DFT results

optPBE-vdW run on HfZrCN [P3m1, trigonal] finished: DOS within ~0.4 eV of EF = 0.256 states/eV per atom
PET-OMAD-S+D3(BJ) (machine-learned potential) run on InGa2Al3SbP5 [R3, rhombohedral] finished: incompressibility = 76 GPa
HSE06 run on Pd2AsTe [P-6m2], (11-20) surface, 4.0 Å film (remark: doubtful) finished: workfunction = 4.8 eV
PBEsol run on Ca2MgTl4Al2 [C2/m] finished: power reflection coefficient at 589 nm = 70.72 %, real part of the complex refractive index at 589 nm = 2.487, extinction coefficient k at 589 nm = 4.671, real part of the complex refractive index at 193 nm = 0.369, extinction coefficient k at 193 nm = 1.779